According to HSE06, GdCuAl4Ge2 in C2/m has a near-Fermi-level density of states (DOS, window half-width ≈ 0.4 eV) of 0.148 states/eV per atom, a spin polarization ratio near the Fermi energy of 10.74 % and a maximum local spin moment of 7.100 Bohr magnetons. At the LAK level, SnAlMg₄ in P4/mmm, No. 123 shows a near-Fermi-level density of states (DOS, window half-width ≈ 0.4 eV) of 0.333 states/eV per atom. At the PBEsol level, neutral interstitial H (Hᵢ) in InZnAu₁₄ in P4/mmm, No. 123 (periodic cell with 32 atoms) shows a near-Fermi-level density of states (DOS, window half-width ≈ 0.4 eV) of 0.300 states/eV per atom. At the AM05 level, W₂ULaB₈ in Amm2, No. 38 shows a near-Fermi-level density of states (DOS, window half-width ≈ 0.4 eV) of 0.587 states/eV per atom, a spin polarization ratio near the Fermi energy of 7.15 % and a maximum local spin moment of 0.230 Bohr magnetons. According to PBEsol, Sn₄InCu₃Sr₂ in C222, No. 21 has a near-Fermi-level density of states (DOS, window half-width ≈ 0.4 eV) of 0.317 states/eV per atom. At the HSE06 level, a neutral Ti-on-Si antisite (site 2 of 2) in Ti2Si2MoC5 in R3m (40-atom cell) shows a near-Fermi-level density of states (DOS, window half-width ≈ 0.4 eV) of 0.202 states/eV per atom. According to PBEsol, Co substituting for Zr (3-fold site) in hexagonal ZrO in P-62m (1 in 18) has a near-Fermi-level density of states (DOS, window half-width ≈ 0.4 eV) of 0.248 states/eV per atom. According to LDA, La₄SbTe₇ in P-4m2, No. 115 (remark: doubtful) has a near-Fermi-level density of states (DOS, window half-width ≈ 0.4 eV) of 0.217 states/eV per atom.